Simulation summary

GGA-PBE gives Ni2SiGe (P4/mmm) a calculated band gap of 0.00 eV. GGA-PBE predicts that Ca$_{3}$BiVO$_{7}$ (I4mm, no. 107) has a calculated band gap of 0.00 eV. HSE06@PBE gives B-ditantalum pentoxide a calculated band gap of 5.01 eV. In the lab, Ta2O5 (phase not stated) shows a band gap of 4.0 eV (approximate). GGA-PBEsol predicts that Sc$_{2}$InN$_{3}$ (P4/mmm, no. 123) (ε_[001] = +3%, uniaxial) has a calculated band gap of 0.19 eV. r²SCAN gives a 2D slab of ordered AlTe$_{0.5}$Se$_{0.5}$ a calculated band gap of 2.01 eV. WC gives 4H-zinc monoselenide (+3.6% (0001) biaxial strain, out-of-plane dimension fixed) a calculated band gap of 0.88 eV. Measurements on unstrained ZnSe (F-43m) find a band gap of 2.58 eV (298 K, direct). GGA-PBEsol predicts that Al2NP (P3m1) (-0.5% biaxial strain in the (0001) plane) has a calculated band gap of 0.00 eV. GGA-PBE predicts that Ta$_{2}$CN (P3m1, no. 156) (-3% biaxial strain parallel to (0001)) has a calculated band gap of 0.00 eV. HSE03+SOC gives zinc blende Si$_{0.5}$Ge$_{0.5}$ a calculated band gap of 0.90 eV. When Si0.5Ge0.5 (alloy, amorphous) is measured, the optical gap is 1.45 eV (film, hydrogenated a-Si,Ge:H, about 50 at.% Ge, glow discharge, Tauc plot). SCAN gives a 2D slab of ordered W$_{0.5}$Mo$_{0.5}$Se$_{2}$ (in-plane uniaxial ε = +1.5%, ⊥ shortest lattice translation) a calculated band gap of 1.50 eV. HSE predicts that rhombohedral barium metatitanate (R3m, no. 160) has a calculated band gap of 3.79 eV. Experiment gives BaTiO3 (tetragonal perovskite) a band gap of 3.2 eV (approximate value). DFT-LDA predicts that Be$_{5}$Hf (P6/mmm, no. 191) has a calculated band gap of 0.00 eV.